Q: What does HSE give for ErZn3P3 [P63/mmc]?
A: The lattice thermal conductivity in its best direction at 300 K by the Boltzmann equation in HSE06 is 4.90 W/(m K).

Q: What does HSE give for Cd4OSe3 [P-43m]?
A: The lattice thermal conductivity in its best direction at 300 K by the Boltzmann equation in HSE06 is 3.33 W/(m K).

Task: estimate the HSE result for Mg2Si5N8 [Cc].
Answer: lattice thermal conductivity in its best direction at 300 K by the Boltzmann equation in HSE06 13.51 W/(m K) and rise in the lattice thermal conductivity in HSE06 at 300 K with one isotope of each element 0.9 %

Task: estimate the HSE result for Sc3BO6 [Pnma] (temperature: 300).
Answer: lattice thermal conductivity in its best direction at 300 K by the Boltzmann equation in HSE06 8.92 W/(m K), mean lattice thermal conductivity with one isotope of each element at 300 K by the Boltzmann equation in HSE06 8.13 W/(m K), share of the heat-carrying phonons' scattering that is by four-phonon collisions at 300 K by the Boltzmann equation in HSE06 4.2 %, free path beyond which half of the heat is carried at 300 K by the Boltzmann equation in HSE06 43.7 nm, lattice thermal conductivity along a at 300 K by the Boltzmann equation in HSE06 7.70 W/(m K) and lattice thermal conductivity along b at 300 K by the Boltzmann equation in HSE06 7.56 W/(m K)

Q: What does HSE give for SmZnPO [R-3m]?
A: The lattice thermal conductivity in its best direction at 300 K by the Boltzmann equation in HSE06 is 9.84 W/(m K).

Q: What does HSE give for LaGaTe2 [R-3m] (temperature: 300, grain: 20)?
A: The lattice thermal conductivity in its best direction at 300 K by the Boltzmann equation in HSE06 is 0.97 W/(m K), the mean lattice thermal conductivity with one isotope of each element at 300 K by the Boltzmann equation in HSE06 is 0.87 W/(m K), the share of the heat-carrying phonons' scattering that is by four-phonon collisions at 300 K by the Boltzmann equation in HSE06 is 25.1 %, the free path beyond which half of the heat is carried at 300 K by the Boltzmann equation in HSE06 is 8.3 nm, the lattice thermal conductivity along a at 300 K by the Boltzmann equation in HSE06 is 0.97 W/(m K) and the lattice thermal conductivity along b at 300 K by the Boltzmann equation in HSE06 is 0.97 W/(m K).

Task: estimate the HSE result for ordered CuAlSe1.5S0.5 [C2].
Answer: lattice thermal conductivity in its best direction at 300 K by the Boltzmann equation in HSE06 5.74 W/(m K)

Task: estimate the HSE result for Mg2InSbO6 [R3] (temperature: 300).
Answer: lattice thermal conductivity in its best direction at 300 K by the Boltzmann equation in HSE06 8.87 W/(m K), mean lattice thermal conductivity with one isotope of each element at 300 K by the Boltzmann equation in HSE06 8.77 W/(m K), share of the heat-carrying phonons' scattering that is by four-phonon collisions at 300 K by the Boltzmann equation in HSE06 3.9 %, free path beyond which half of the heat is carried at 300 K by the Boltzmann equation in HSE06 73.1 nm, lattice thermal conductivity along a at 300 K by the Boltzmann equation in HSE06 8.87 W/(m K) and lattice thermal conductivity along b at 300 K by the Boltzmann equation in HSE06 8.87 W/(m K)